First-principles data

the reaction CH3C(CH2)OH* → CH3C(CH)OH* + H* on Cu(111) by optB88-vdW//rev-vdW-DF2 (remark: not checked against measurements) -> reaction energy (each species adsorbed separately) 0.59 eV
gas-phase reaction GeBr4 + H2O → GeBr3(OH) + HBr by transition-state theory on CCSD(T)//PBE0-D3(BJ) (remark: not checked against measurements; the barrier from the reactants' complex may be much higher) -> log10 of the rate per molecule in s⁻¹ under 100 Pa of the co-reactant (200 °C) -8.6, log10 of the rate per molecule in s⁻¹ under 100 Pa of the co-reactant (300 °C) -6.6, log10 of the rate per molecule in s⁻¹ under 100 Pa of the co-reactant (400 °C) -5.1
*CH2CH → *C2H2 + *H on RuAl(100) (Al-terminated) by optB88-vdW//rev-vdW-DF2 (remark: the same calculation in rev-vdW-DF2 missed its lab check) -> activation barrier from the adsorbed reactant 1.07 eV
NH2/NH-terminated amorphous Si3N4 (4.3 NH2/nm², 4.3 NH/nm²), reaction N-H* + Ru(EtCp)2 → N-Ru(EtCp)* + EtCpH (Ru(EtCp)2 = bis(ethylcyclopentadienyl)ruthenium) at a full inhibitor layer of 1,2,4-triazole (bound by triazole + NH2* → C2H2N3* + NH3; 3.4 per nm²), less one molecule per cell,, 1.16 nm² supercell, gas pressure 10 Pa by transition-state theory on rev-vdW-DF2//r2SCAN+rVV10 (remark: not checked against measurements; its edge-sharing tetrahedra may be unusually reactive; one patch of a glass that a learned potential made; the slab has a lower form; with estimated vibrations) -> log10 of the net rate per site in s⁻¹, ignoring competing reactions (150 °C) -26.1, log10 of the net rate per site in s⁻¹, ignoring competing reactions (250 °C) -21.4, log10 of the net rate per site in s⁻¹, ignoring competing reactions (350 °C) -18.2
CdS in P6_3mc, (0001) I3 (T2) stacking fault by r²SCAN (remark: not checked against measurements) -> fault energy 12.1 mJ/m², fault energy before relaxation 12.2 mJ/m²
amorphous SiOCN with 11% H (modelled as Si40O40N18C10H14), reaction Si-N + H2 → Si-H + H-N of one molecule with one Si-N bond, at one 1.73 Å bond picked as typical, with the attacked Si bonded to 2 O, 1 N and 1 C, and the leaving N to 3 Si at angles of 116° and 118° to the bond by r2SCAN+rVV10 (remark: this method missed its lab check on reaction energies; the glass is a bond-switching model; the attacked bond doesn't fully break) -> free energy of reaction (each gas at 1 bar, 25 °C) 2.32 eV, free energy of reaction (each gas at 1 bar, 400 °C) 2.83 eV, free energy of reaction (each gas at 1 bar, 900 °C) 3.52 eV
the reaction Si2H6* → SiH3SiH2* + H* on Mo(110) precovered with 4.5 N(CH3)2 per nm², 1.12 nm² cell by harmonic transition-state theory on RPBE//rev-vdW-DF2 (remark: the layer rearranges into a higher form than its reference, and a lower one may exist; an adsorbed state may be short-lived; the saddle is mainly another motion than the bond's breaking) -> log10 of the backward rate constant in s⁻¹ (300 °C, per site at unit coverages) -10.0
amorphous In-Ga-Zn oxide (In:Ga:Zn = 3:2:1), O atom (bonded to 3 In at 2.03 to 2.09 Å), defect-free, quenched sample 1 by r²SCAN (remark: such values missed their lab check; a learned potential made the glass) -> quadrupole coupling C_Q of ¹⁷O 5.10 MHz, field-gradient asymmetry η 0.23
argutite (GeO2), Zn in an interstitial position, chemical potentials referenced to the elemental phases by HSE (remark: a lower state may be missing; not checked against measurements) -> formation energy with Fermi level in mid gap 1.55 eV, most stable charge with Fermi level in mid gap 2 e, formation energy with Fermi level at valence band top (charge +2) -2.25 eV
a-In-Ga-O (cation ratio In:Ga = 1:2), Ga atom (neighbours O at 1.80, 1.84, 1.84 and 1.88 Å; nearest metal Ga at 2.95 Å; 2.62 Å from the defect) at interstitial H (charge 0; as H on metal; nearest metals Ga at 2.1 Å, Ga at 2.5 Å, In at 2.5 Å, Ga at 2.6 Å and Ga at 3.1 Å) by r²SCAN (remark: a learned potential made the glass; this method's Ga and In couplings were 30 to 70% too small in two measured radicals; the isotropic part lacks core polarization; this form is never the stable one in HSE06) -> isotropic ⁶⁹Ga hyperfine coupling -21.0 MHz, principal ⁶⁹Ga hyperfine value (smallest in size) -20.5 MHz, principal ⁶⁹Ga hyperfine value (middle in size) -21.2 MHz, principal ⁶⁹Ga hyperfine value (largest in size) -21.4 MHz
Ga2O3 in the amorphous phase, O atom (bonded to 3 Ga at 1.83 to 2.22 Å), quenched structure 4, no defects by LAK on r2SCAN geometries (remark: such values missed their lab check; a learned potential made the glass) -> quadrupole coupling C_Q of ¹⁷O 5.32 MHz
amorphous In-Ga oxide (In:Ga = 1:1), O atom (bonded to 1 In and 2 Ga; 2.78 Å from the defect) at an O vacancy (charge +2; the missing O was bonded to 1 In and 2 Ga; nearest metals Ga at 1.7 Å, Ga at 1.8 Å, In at 2.1 Å, Ga at 3.0 Å and Ga at 3.2 Å) by r²SCAN (remark: such values missed their lab check; a learned potential made the glass) -> quadrupole coupling C_Q of ¹⁷O 4.77 MHz, field-gradient asymmetry η 0.54